[DFT (r2SCAN)] Ca3Ag3AsP2 (P-62m, No. 189): αs (opaque sample) = 62 %, luminous transmittance of a 10 nm thick film = 39 %, bandwidth of hyperbolic dispersion = 0.00 eV, average interband dielectric loss factor ε″ over the 800–2500 nm band = 2.4
[DFT (r2SCAN)] Ca3NiP4 (Immm, No. 71): αs (opaque sample) = 68 %, luminous transmittance of a 10 nm thick film = 51 %, bandwidth of hyperbolic dispersion = 0.00 eV, average interband dielectric loss factor ε″ over the 800–2500 nm band = 4.6
[r2SCAN+rVV10] BaHfSe3 (C222_1, No. 20): αs (opaque sample) = 72 %, luminous transmittance of a 10 nm thick film = 65 %, bandwidth of hyperbolic dispersion = 0.00 eV, average interband dielectric loss factor ε″ over the 800–2500 nm band = 5.1
[DFT (r2SCAN)] uranium tetraboride (P4/mbm, No. 127): αs (opaque sample) = 47 %, luminous transmittance of a 10 nm thick film = 30 %, average interband dielectric loss factor ε″ over the 800–2500 nm band = 41